Calculated properties

Within v2-sregTM, a neutral Mg vacancy (site 3 of 3) in Mg5Sc3 (Cmmm) (32-atom cell) is found to have a density of states within about 0.4 eV of the Fermi level of 0.939 states/eV per atom.
Within DFT (r2SCAN), a neutral Hf-on-Te antisite defect (HfTe) in Hf6PtTe2 (P31m) (calculated in a cell of 27 atoms) is found to have a density of states within about 0.4 eV of the Fermi level of 0.626 states/eV per atom.
A neutral vacant Ni site (VNi) (site 2 of 3) in ScNi7 (P-6m2) (calculated in a cell of 24 atoms) was studied in rMS-RPBEl, where its density of states within about 0.4 eV of the Fermi level equals 1.076 states/eV per atom, its spin polarisation near the Fermi level equals -52.31 %, its net spin moment of the cell equals 8.352 μB and its largest spin moment on one atom equals 0.532 μB.
Within r²SCAN+SOC, substitutional Mg on the Nb site (MgNb) in D022 niobium trialuminide (I4/mmm) (1 of 9 replaced) is found to have a density of states within about 0.4 eV of the Fermi level of 0.189 states/eV per atom.